PBEsol+SOC predicts that HfGe5N8 in #216 (remark: doubtful: it includes the strain energy of another functional's geometry) has a mixing energy relative to Ge3N4 and Hf3N4 in the Fd-3m structure of 82.09 meV/atom.